gaseous HfOI2, name: diiodooxohafnium by ωB97M-V without VV10//ωB97X-D3(BJ) → dipole moment 2.04 D
gaseous CFI3, name: fluorotriiodomethane by ωB97M-V without VV10//ωB97X-D3(BJ) → dipole moment 0.80 D
Rb–I pair (neutral atoms, isolated), lowest electronic state found, positive if the I end is positive by scalar-relativistic r²SCAN → dipole at 2.2 Å internuclear separation -6.25 D, dipole at 2.4 Å internuclear separation -7.40 D, dipole at 2.6 Å internuclear separation -8.43 D
gaseous [MoOF4]2 by PBE0-D3(BJ) → dipole moment 0.00 D, orbital energy of the HOMO -11.93 eV, computed energy difference between the LUMO and the HOMO 6.83 eV, E<sub>ZPE</sub> 71.9 kJ mol⁻¹, S°(298 K) 500 J/(mol K), harmonic frequency of the mode with the highest IR intensity 753 1/cm